At the r2SCAN ΔSCF on r2SCAN+rVV10 geometries level, a Cl atom (in ClHSi; bonded to Si, and to Ru of the surface) of reacted SiH3Cl (split into ClHSi (on O and Ru) and 2 × H (on Ru)) on Ru(0001), with a quarter layer of O in hcp hollows (2×2) (coverage 0.99 per nm²) (remark: its lab check passed, but had no case like this; other products may be lower) shows a core-level Cl 2p3/2 binding energy (from the Fermi level, calibrated to one measured line) of 198.94 eV.